Computed values

Ag₃Cu₄ (#139) was studied in r2SCAN, where its unit-cell edge length a equals 2.863 Å, its c equals 23.85 Å, its crystal density equals 9.816 g cm⁻³, its average distance from each atom to its closest neighbor equals 2.584 Å and its smallest interatomic separation equals 2.461 Å.